Computed values

Pt(111) (clean surface), surface Pt atom (bonded to 9 Pt, and to Hf of the adsorbate; 0.1 Å above the adsorbate-free surface's top heavy atom; one of 2 alike) beside the adsorbed product of the step Hf(NMe2)4 → Hf(NMe2)3* + NMe2*, coverage 0.94 × 10¹⁴ cm⁻²
functional: r2SCAN ΔSCF on r2SCAN+rVV10 geometries
remark: its lab check passed, but had no case like this; the program warned about the relaxation's electronic state; the product may have lower forms
core-level Pt 4f7/2 binding energy (from the Fermi level, calibrated to one measured line): 70.99 eV
core-level Pt 4f7/2 binding-energy shift (relative to the substrate's own line): -0.07 eV
initial-state part of the Pt 4f7/2 shift (relative to the substrate's own line): -0.32 eV
final-state (screening) part of the Pt 4f7/2 shift (relative to the substrate's own line): 0.25 eV